Compound  Symmetry  Method  Result
hexagonal LaNdCl6  P-6  r2SCAN+rVV10 shifted to the HSE06 gap  refractive index at 589 nm (across c) 1.91; refractive index at 589 nm (along c) 1.95
tetragonal Rb2AuF5  P4/mmm  r2SCAN  energy above hull 86 meV/atom; cohesive energy 3.26 eV/atom; density 4.69 g/cm³; formation energy with spin-orbit coupling -2.111 eV/atom
monoclinic K2Ti(O2)F4·H2O  P21/c  r2SCAN  electrons per atom (filled shells, K 3p) 6.0; band centre from the valence band top (filled shells, K 3p) -11.86 eV; electrons per atom (filled shells, Ti 3d) 1.8; band centre from the valence band top (filled shells, Ti 3d) -4.30 eV; electrons per atom (filled shells, O 2p) 4.6; band centre from the valence band top (filled shells, O 2p) -3.64 eV
C2H2N4O12  P21/c  HSE06  theoretical band gap 5.89 eV